First-principles data

PrHg(110) with a Ta(110) overlayer
functional: r2SCAN+rVV10
work of separation: 2.80 J/m²
shortest distance across: 2.93 Å
contact potential: 1.60 eV

IrO2(100)–Ir(001) interface
functional: r2SCAN+rVV10
work of separation: 3.55 J/m²
work of adhesion (at most twice the metal's surface energy): 3.55 J/m²
contact angle: 90 degrees
spacing: 1.59 Å

MoC(10−11)–Pb(001) interface
functional: r2SCAN+rVV10
work of separation: 1.72 J/m²
work of adhesion (at most twice the metal's surface energy): 0.93 J/m²
contact angle: 0 degrees
spacing: 2.34 Å

hexagonal MoTe2(0001) with a MoGe2(001) overlayer
functional: r2SCAN+rVV10
remark: this method failed a lab check: work of separation
work of separation: 1.10 J/m²